Calculated properties

compound & symmetry & case & theory & calculated E$_{gap}$ [eV] \\
\hline
Sn$_{2}$PtS$_{6}$ & P$\bar{3}$m1 & - & DFT-HSE06 & 1.61 \\
YAlTa$_{2}$O$_{8}$ & P2 & - & DFT-HSE06 & 5.27 \\
CaRuC & P4/nmm & under an applied pressure of 6 GPa & r²SCAN+SOC & 0.00 \\
Hg4Zn4SeSTe6 & P1 & +3.6% biaxial strain in the (001) plane, other dimensions held & DFT-HSE06 & 0.41 \\